gaseous MoO(acac), name: (acetylacetonato)oxomolybdenum by binary-encounter-Bethe (BEB) theory on G0W0 levels//ωB97X-D3(BJ) (remark: not checked against measurements; a ground state's spin is unsure) → ⟨σ_ion v⟩ for Maxwellian electrons at kT_e = 2 eV 1.6e-15 m³/s, ⟨σ_ion v⟩ for Maxwellian electrons at kT_e = 3 eV 8e-15 m³/s, ⟨σ_ion v⟩ for Maxwellian electrons at kT_e = 5 eV 3.9e-14 m³/s, ⟨σ_ion v⟩ for Maxwellian electrons at kT_e = 10 eV 1.7e-13 m³/s
non-crystalline In-Zn oxide of metal composition In:Zn = 2:1, O atom (bonded to 3 In and 1 Zn; 3.70 Å from the defect) at an O vacancy (charge 0; the missing O was bonded to 4 In; nearest metals In at 1.4 Å, In at 2.0 Å, In at 2.4 Å, In at 2.8 Å and Zn at 3.7 Å) by HSE06 on r²SCAN geometries (remark: such values missed their lab check; a learned potential made the glass) → ¹⁷O QCC (C_Q) 1.27 MHz
4H-SiC (space group P63mc), N on C's site next to a vacancy of Si, on the hexagonal site of C and the quasi-cubic site of Si, net spin 1 μB at charge 0 and 2 μB at charge -1 by r²SCAN + one-dimensional multiphonon theory with HSE06 coupling (remark: may be a broken-symmetry spin state; other routes probably dominate; depends on where the coupling is taken; such values missed their lab check badly, and real capture can be far faster) → direct MPE hole capture cross section at room temperature (initial charge -1) 1.3e-18 cm²
step N2H4* + Cl* → NH2NH* + HCl* on Mo(321) with a preadsorbed Cl coverage of 7.2 nm⁻², 1.11 nm² of surface per periodic cell by RPBE//rev-vdW-DF2 (remark: the barrier may be too high, as the path starts above the reactants' lowest state; it binds differently on the clean surface; the clean surface's value is doubtful) → transition-state energy relative to that on the clean surface, both referenced to the gas phase 1.19 eV
surface reaction NH3(ads) → NH2(ads) + H(ads) on ScSi(010) with mixed Sc/Si termination (c < a < b) by harmonic transition-state theory on RPBE//rev-vdW-DF2 → log10 of the forward rate constant in s⁻¹ at 200 °C 2.3, log10 of the forward rate constant in s⁻¹ at 300 °C 4.0, log10 of the forward rate constant in s⁻¹ at 400 °C 5.3, log10(k_rev/s⁻¹) at 300 °C, per site at unit coverages -1.7, log10 of the fraction of gas-phase collisions with the surface that lead to reaction at 300 °C -5.6
amorphous In-Ga oxide (In:Ga = 1:5), O atom (bonded to 3 Ga at 1.82 to 2.00 Å), defect-free, quenched sample 4 by r²SCAN with semicore states (remark: such values missed their lab check; a learned potential made the glass) → ¹⁷O QCC (C_Q) 4.84 MHz
(001)-oriented ferroelectric KNbO3 film (P4mm) sandwiched between short-circuited cobalt-terminated CoAl(001) electrodes, 16 cation planes thick, ending in NbO2 below and KO above, CsCl-type CoAl strained to fit the film, abrupt single-domain model, polarized toward the top interface, reached by spontaneous reversal from the opposite polarity by RPBE on r²SCAN+rVV10 geometries (remark: not checked against measurements; sensitive to the k-mesh; carriers spilled into the film in r2SCAN+rVV10, so barriers and fields reflect a pinned band edge, not the interface) → electric field in the film perpendicular to the interfaces (positive in the polarisation direction) -1.7 MV/cm
non-crystalline Ga-Zn oxide of metal composition Ga:Zn = 2:1, metal with a share of the trapped electrons at an O vacancy holding one H (charge -1; with two electrons trapped on metals) by LAK ΔSCF on r²SCAN geometries (remark: not checked against measurements; a learned potential made the glass; without the cell's charged background, about 0.2 eV higher per unit of positive charge; some sites may ionize in a larger cell; some sites include a lasting rearrangement of the glass) → average Ga 2p binding energy shift for 40 sites occupied by Ga, with respect to the Ga average in the defect-free film -0.59 eV, Ga 2p CLS (min. of 40 Ga sites, site BE minus average Ga BE in the defect-free film) -1.08 eV, Ga 2p core-level binding energy shift relative to the Ga average in the defect-free film (maximum over 40 sites where the atom is Ga) -0.18 eV, Ga 2p core-level shift (CLS) from the mean Ga 2p binding energy of the defect-free film, averaged over the 3 sites with 2 O and 1 H nearest neighbours -0.37 eV, average Ga 2p binding energy shift of the 32 Ga atoms coordinated by 3 O, with respect to the Ga average in the defect-free film -0.62 eV, Ga 2p core-level shift (CLS) from the mean Ga 2p binding energy of the defect-free film, averaged over the 3 sites with 3 O and 1 H nearest neighbours -0.42 eV
ZrB2 (zirconium diboride) (space group #191), vanadium substituting for zirconium by r²SCAN → QTAIM atomic charge q(V) 1.25 e, V magnetic moment 0.89 μB, defect relaxation volume -6.0 Å³, shortest vanadium-boron distance 2.51 Å, shortest vanadium-zirconium distance 3.15 Å
bare m-HfO2(001) surface, ordered monolayer of the phosphonic acid C11H26NO3P (R-PO(OH)2 → RPO3H* + H*, R = 11-aminoundecyl, H* on a surface anion), molecular coverage 3.79 nm⁻², 1 per periodic cell by optB88-vdW on rev-vdW-DF2 geometries (remark: this kind of calculation missed its lab check; such changes were mostly too negative; the surface may rebuild to a lower form) → coating-induced vacuum level shift without band bending -2.46 eV
polar o-HfO2 co-doped on the cation sublattice with Sc (6.25%) and P (6.25%), unstressed, one Hf28Sc2P2O64 SQS, uniform polarization inversion, SA-type oxygen displacement across the cation planes, Pbcm structure on the path by HSE06 on r²SCAN+rVV10 geometries → calculated electronic band gap (at the transition state) 5.29 eV
gaseous Rh(SiH3)(CO), name: carbonyl(silyl)rhodium by binary-encounter-Bethe (BEB) theory on G0W0 levels//ωB97X-D3(BJ) (remark: not checked against measurements) → total ionization cross section at an incident electron energy of 50 eV 14.4 Å², total ionization cross section at an incident electron energy of 70 eV 14.9 Å², total ionization cross section at an incident electron energy of 100 eV 14.5 Å², total ionization cross section at an incident electron energy of 200 eV 11.6 Å², total ionization cross section at an incident electron energy of 500 eV 6.89 Å², total ionization cross section at an incident electron energy of 1000 eV 4.19 Å²
transition state of the gas-phase ligand exchange W((CH3)3CN)2(N(CH3)2)2 + BH3 → WH((CH3)3CN)2(N(CH3)2) + BH2N(CH3)2, elementary reaction 2 of 2 in the spin-singlet route by ωB97X-D3(BJ) → W–N separation for the bond that undergoes scission in the reaction 2.99 Å, Mayer bond order of the reaction's scissile W–N bond 0.05, B–H separation for the bond that undergoes scission in the reaction 1.94 Å, Mayer bond order of the reaction's scissile B–H bond 0.14, separation of the tungsten and hydrogen atoms between which the reaction forms a bond 1.75 Å, MBO(W–H) for the bond formed during the reaction 0.86
ordered Ga0.875Al0.125As (space group #216), rhodium substituting for aluminum, chemically ordered alloy by HSE06 → shortest Rh–As separation, defect charge +1 2.38 Å, magnitude of the Rh displacement from its lattice site for defect charge +1 0.01 Å, shortest Rh–As separation, defect charge 0 2.36 Å, magnitude of the Rh displacement from its lattice site for defect charge 0 0.12 Å, shortest Rh–As separation, defect charge -1 2.42 Å, magnitude of the Rh displacement from its lattice site for defect charge -1 0.02 Å
amorphous mixed oxide of indium, gallium and zinc in the atomic proportions 2:1:2, O atom (neighbours Ga at 1.88 Å (which has 4 O), In at 2.06 Å (4 O), In at 2.23 Å (6 O); 1.68 Å from the defect) at an O vacancy (charge +2; the missing O was bonded to 1 In, 1 Ga and 1 Zn; nearest metals Ga at 1.9 Å, Zn at 2.0 Å, In at 2.6 Å, Ga at 3.3 Å and Ga at 3.3 Å) by HSE06 ΔSCF on r²SCAN geometries (remark: not checked against measurements; a learned potential made the glass; includes a lasting rearrangement of the glass; without the cell's charged background, about 0.2 eV higher per unit of positive charge) → E_B(O 1s) − ⟨E_B(O 1s, defect-free film)⟩ 0.24 eV
Ti replacing Sc at the coincidence heterointerface of Al3Sc(111) and the Ta-terminated (0001) face of WC-prototype TaN, A = 0.87 nm² per solute, coincidence lattice of 1:4 surface meshes, azimuthal rotation 0°, TaN strained by -1.6% and -1.6% by r²SCAN (remark: this method missed its lab check; an idealized interface, with no sites tried inside the TaN; the host has moments that may be an artifact; the conductor would break within itself first) → Rice-Wang change in work of separation per solute atom, solute on the TaN fracture surface (negative if embrittling) 2.43 eV, ΔW_sep/A, solute on the TaN fracture surface 0.45 J/m^2
non-crystalline In-Ga oxide of metal composition In:Ga = 1:2, In atom (neighbours O at 2.11, 2.19, 2.19, 2.24, 2.24, 2.38 and 2.51 Å; nearest metal Ga at 3.19 Å; 3.24 Å from the defect) at interstitial H (charge +1; as a hydroxyl; nearest metals Ga at 2.3 Å, Ga at 2.4 Å, In at 2.5 Å, Ga at 3.0 Å and In at 3.0 Å) by r²SCAN (remark: such values missed their lab check, which had only other elements; a learned potential made the glass) → ¹¹⁵In C_Q 265 MHz, EFG asymmetry parameter η 0.44
O_i in low-density a-InGaZnO4 (ρ = 5.53 g/cm³), averaged over sites, E_F = CBM, ½O2 reference by HISS (remark: a learned potential made the glass; not checked against measurements, and a related check on crystals missed) → charged-state formation energy (q = -2) -2.29 eV
adsorbate-free Pd(111), C atom (bonded to 3 H and N; one of 4 alike) of intact adsorbed SiMe2(NMe2)2, adsorption density 0.95 nm⁻² by r²SCAN+rVV10 → C-H bond length (min) 1.09 Å, longest C–H bond length 1.10 Å, C–N bond length 1.48 Å, height h above the top non-H atom of the adsorbate-free slab 2.8 Å
Nb2O5 with an amorphous structure, reaction Nb-O + H2S → Nb-SH + H-O of one molecule with one Nb-O bond, for one 1.83 Å Nb–O bond selected for low product energy, attacked Nb coordinated by 5 O, leaving O by 2 Nb, Nb–O–Nb angle 109° by transition-state theory on r²SCAN+rVV10 (remark: not checked against measurements; a learned potential made the glass; may be several orders of magnitude too high; the search is unsure in glasses with a metal; the attacked bond doesn't fully break; no tunnelling or back reaction) → log10 of the rate constant in s⁻¹ from the pre-reaction complex at 25 °C 6.5, log10 of the reaction rate per bond in s⁻¹ at 25 °C, in equilibrium with the gas at 1 bar 0.8
anatase cell of 16 TiO2 units with 2 In and 1 W occupying Ti positions, stress-free C2 structure, lowest-energy arrangement identified, parent anatase axes, a ≤ b by PBEsol (remark: not checked against measurements; includes local shifts around the defects) → site-averaged Ti polar displacement δ_a 0.010 Å, site-averaged Ti polar displacement δ_b 0.010 Å, average c-axis polar displacement of titanium atoms 0.000 Å
step Ir(acac)3* → Ir(acac)2* + acac* on the (111) face of iridium precovered by 3.7 CO adsorbates per nm², 1.61 nm² cell, acac: acetylacetonate by harmonic transition-state theory on optB88-vdW//rev-vdW-DF2 (remark: the same calculation in rev-vdW-DF2 missed its lab check on clean surfaces' barriers; any barrier to entering the layer is left out; DFT didn't follow the whole path; may be too fast, as any rise to the separated fragments isn't counted) → log10 γ (reaction probability per gas-phase collision with the surface, no blocking by the layer, 300 °C) -6.1
aqueous F⁻/NH4⁺ cleavage of the Ge–Ge bond in GeH2(OH)–GeH3, a cluster model for germanium, associative route in 1 M pre-associated etchant with 3 extra explicit solvent waters by LC-ωPBE-D3(BJ)/SMD//B3LYP-D4 (remark: this method missed its lab check) → Gibbs free energy of association of the separated reactants into the reactant complex at 25 °C 24.4 kJ/mol, relative free energy ΔG of the adduct IM1 at 25 °C (separated reactants taken as zero) 35.3 kJ/mol, relative Gibbs energy of TS2 (Ge-Ge cleavage, 25 °C, separated reactants = 0) 136.7 kJ/mol, second-intermediate free energy referenced to the free reactants (bond broken, entering group bonded to the centre, 25 °C) 131.2 kJ/mol, relative Gibbs energy of the third transition state (hydrogen transfer, 25 °C, separated reactants = 0) 135.1 kJ/mol, Gibbs energy ΔG of the post-reactive complex relative to the reactants at infinite separation (25 °C) 37.5 kJ/mol
alpha-quartz SiO2 (space group P3221), Al on Si's site next to C on Si's site, in its lowest form at each charge by r²SCAN (remark: not checked against measurements) → V_rel (q = +1, E_F = VBM) 0.2 Å³, relaxation volume in charge state +1 with the Fermi level at the conduction band minimum 15.1 Å³
H-passivated InN(0001) (2×2) surface with N adatoms, reaction H* → H(g) (desorption of a radical) at a surface N adatom, cell cross-section 1.30 nm² parallel to the surface by RPBE//r²SCAN+rVV10 (remark: not checked against measurements) → desorption energy 4.56 eV
non-crystalline In-Ga oxide of metal composition In:Ga = 1:1, In atom (neighbours O at 2.05, 2.08, 2.16, 2.26 and 2.35 Å; nearest metal In at 3.18 Å; 2.38 Å from the defect) at an O vacancy (charge +2; the missing O was bonded to 2 In and 1 Ga; nearest metals In at 2.3 Å, In at 2.4 Å, Ga at 3.3 Å, In at 3.4 Å and In at 3.6 Å) by r²SCAN (remark: such values missed their lab check, which had only other elements; a learned potential made the glass; the sign means little, as η is near 1) → ¹¹⁵In C_Q -248 MHz, EFG asymmetry parameter η 0.90
initially pristine α-Al2O3(1-102) with HF adsorbed at 6.6 nm⁻², reaction HF(g) → HF(surface, split or whole), simulation cell with a 1.22 nm² cross-section parallel to the surface by (RPA+rSE)@PBEsol//r²SCAN+rVV10 (remark: not checked against measurements) → mean differential reaction energy over the range from zero to this coverage -2.17 eV
reaction Ru(PhEt)(chd)* → Ru(PhEt)* + chd* on Ru(10-15) precovered with 5.9 O per nm², 1.69 nm² cell, PhEt: ethylbenzene, chd: 1,3-cyclohexadiene by rev-vdW-DF2 (remark: this method missed its lab check on clean surfaces' barriers; the barrier may be far too high, as the path may not begin at the reactant's lowest pose; the layer rearranges into a higher form than its reference, and a lower one may exist; the search may have missed a lower arrangement of the layer; only an estimate, as no saddle converged) → energy of the activated complex relative to the reactant in the gas phase -2.42 eV, transition-state energy relative to that on the clean surface, both referenced to the gas phase 2.59 eV
amorphous mixed oxide of indium, gallium and zinc in the atomic proportions 2:3:1, O atom (bonded to 3 In and 1 Ga; 2.35 Å from the defect) at interstitial H (charge -1; as a hydroxyl; nearest metals In at 2.6 Å, In at 2.7 Å, In at 2.7 Å, In at 2.8 Å and In at 2.9 Å) by LAK on r²SCAN geometries (remark: such values missed their lab check; a learned potential made the glass; it may ionize in a larger cell; metals trap two of the electrons, and in HSE06 such forms are almost never as stable as charge +1; includes a lasting rearrangement of the glass) → ¹⁷O QCC (C_Q) 2.74 MHz
cubic Y2O3 (space group Ia-3), Ca on Y's site next to F on O's site, charge +1, spin 1/2, on the Y site with 6 O at a mean 2.28 Å, about C1 symmetry, nucleus: O with 4 Y at 2.22 to 2.38 Å, 2.97 Å from the atom with the most spin by r²SCAN on HSE06 geometries → e²qQ/h for ¹⁷O 1.35 MHz, Voronoi spin population of the atom 0.074 electrons
CoSi (cobalt monosilicide) (space group #198), (100) cleavage, B20 structure, split where atomic planes are 1.28 Å apart, Co and Si exposed on either face by r²SCAN (remark: r2SCAN probably overstates the clean faces' magnetism) → decohesion stress at 1.05 Å opening without atomic relaxation 23.4 GPa, decohesion stress at 1.4 Å opening without atomic relaxation 13.0 GPa, decohesion stress at 1.9 Å opening without atomic relaxation 5.29 GPa, decohesion stress at 2.6 Å opening without atomic relaxation 2.27 GPa, decohesion stress at 3.6 Å opening without atomic relaxation 0.79 GPa
reaction Pt(CH3)2(Cp)* → Pt(CH3)2* + (Cp)* on Pt(111) by r²SCAN+rVV10//rev-vdW-DF2 (remark: the same calculation in rev-vdW-DF2 missed its lab check; an adsorbate's ring lies on the surface, and has nearly left its metal) → intrinsic activation energy of the surface step, from the adsorbed reactant 0.49 eV